Q: What does LAK + Landauer transport give for W in the Σ11 (332) symmetric grain boundary with a [1-10] tilt axis in bcc Mo (replacing Mo, 4.3 solute atoms per nm²) (remark: the same calculation in r2SCAN missed its lab check on pure metals' clean boundaries; the solute hardly binds there; the solute's site lies off the boundary plane; may not be converged)?
A: The specific resistance added to the clean boundary's is 0.022 fΩ m², the specific resistance is 0.979 fΩ m², the mean electron reflection probability is 53.1 % and the Landauer conductance per area is 0.5423 ×10¹⁵ S/m².

Q: What does PBEsol + Landauer transport give for W at the Σ11 (113)[1-10] STGB of Cu (fcc) (replacing Cu, 4.72 solute atoms per nm²) (remark: the same calculation in r2SCAN missed its lab check on pure metals' clean boundaries; may not be converged)?
A: The specific resistance added to the clean boundary's is 1.11 fΩ m², the specific resistance is 1.17 fΩ m², the mean electron reflection probability is 57.2 % and the Landauer conductance per area is 0.4872 ×10¹⁵ S/m².

Q: What does LAK + Landauer transport give for interstitial C at the (8 -9 1 5)/(4 -3 -1 -15) asymmetric grain boundary (86°) of hcp Ru (MLFF-screened site, rank 17 out of 84 counting from the most stable, areal solute concentration 0.97 atoms/nm²) (remark: the same calculation in r2SCAN missed its lab check on pure metals' clean boundaries)?
A: The specific resistance added to the clean boundary's is -0.019 fΩ m², the specific resistance is 0.803 fΩ m², the mean electron reflection probability (incident from the (8 -9 1 5) grain) is 53.9 %, the mean electron reflection probability (incident from the (4 -3 -1 -15) grain) is 59.9 % and the Landauer conductance per area is 0.7086 ×10¹⁵ S/m².